Calculated properties

KC (space group Immm); TPSS (remark: doubtful: it includes the strain energy of another functional's geometry); energy relative to the I41/acd structure 1.740 meV/atom